Calculated properties

Sc3IrGaAl2Ge2 (Amm2) by PET-OMat-S (machine-learned potential) -> lowest ω_opt(Γ) (< 0 if imaginary) 116.4 cm⁻¹
27R-silicon carbide, +3% strain along [1-100], no Poisson relaxation by DFT (r2SCAN) -> lowest ω_opt(Γ) (< 0 if imaginary) 101.8 cm⁻¹
Hf2N2S (Immm) by DFT (r2SCAN) -> lowest ω_opt(Γ) (< 0 if imaginary) 103.7 cm⁻¹
aluminium vanadate (AlVO4) (Cmcm) by PET-MAD-S 1.6 (machine-learned potential) -> lowest ω_opt(Γ) (< 0 if imaginary) 181.2 cm⁻¹
AlB2-type vanadium diboride (P6/mmm), shear strain of +1.5% between the [0001] and [1-100] directions by DFT (r2SCAN) -> lowest ω_opt(Γ) (< 0 if imaginary) 467.0 cm⁻¹
β-vanadium(V) oxide, ε_biax = +1.2% in the (001) plane by HSE06+D3(BJ) -> lowest ω_opt(Γ) (< 0 if imaginary) 92.51 cm⁻¹
NiPtCo2Cu2 (P4/mmm), ε_biax = +0.5% in the (001) plane by EAM (force field) -> lowest ω_opt(Γ) (< 0 if imaginary) 77.89 cm⁻¹
RbCdSbBr3Cl3 (P1), -0.8% uniaxial strain along [100] by DFT (PBEsol) -> lowest ω_opt(Γ) (< 0 if imaginary) 25.06 cm⁻¹, mean high-frequency relative permittivity 3.476, directionally averaged long-wavelength refractive index 1.865